Within r2SCAN+rVV10, the band of the bend of CH bonded to two C and Ru (mixed with the C-C stretch of CH bonded to two C and Ru; the highest in wavenumber of 5 such; 2 modes per cell) at the reacting site after the step O-H* + RuCp2 → O-Ru(C5H5)* + CpH on α-cristobalite SiO$_{2}$(101) surface with 4.9 single silanol groups per nm² (simulation cell of 1.6 nm²) (remark: the product may have lower forms) is found to have a share of the named motion in the band of 52 %. Within r2SCAN+rVV10, the band of the twist of CH2 bonded to C and Si (mixed with the rock of CH3 bonded to C; the higher in wavenumber of 2 such; one mode per cell) at the reacting site after the step Si-H* + Si(nPr)Cl3 → Si-Si(nPr)Cl2* + HCl on H-passivated Si(100)-2×1 surface made up of H–Si–Si–H dimers (simulation cell of 1.2 nm²) (remark: the product may have lower forms) is found to have a share of the named motion in the band of 36 %. Within r2SCAN+rVV10, the band of the wag of NH2 bonded to Mo and Si (mixed with the twist of NH2 bonded to Mo and Si; one mode per cell) at the reacting site after the step Mo(CO)6 → Mo(CO)5* + CO on β-Si$_{3}$N$_{4}$(0001) functionalized with NH$_{2}$ at 6.0/nm² and NH at 6.0/nm² (simulation cell of 1.5 nm²) (remark: the product may have lower forms) is found to have a share of the named motion in the band of 57 %. Within r2SCAN+rVV10, the band of the wag of CH2 bonded to C and S (mixed with the rock of CH3 bonded to C; one mode per cell) at the reacting site after the step OH* + EtSH → SEt* + H2O on ($\bar{1}$11) facet of monoclinic HfO$_{2}$ hydroxylated to 2.3 terminal and 2.3 bridging OH sites per nm² (simulation cell of 1.3 nm²) (remark: the product may have lower forms) is found to have a share of the named motion in the band of 60 %. Within r2SCAN+rVV10, the band of the bend of OH bonded to two Al (mixed with the rock of CH3 bonded to Si; the 3rd highest in wavenumber of 3 such; 2 modes per cell) at the reacting site after the step O-H* + SiMe3Cl → O-SiMe3* + HCl on α-Al$_{2}$O$_{3}$(0001) (hydroxylated, bridging OH: 15.3 nm⁻²) (simulation cell of 1.4 nm²) (remark: the product may have lower forms) is found to have a share of the named motion in the band of 62 %.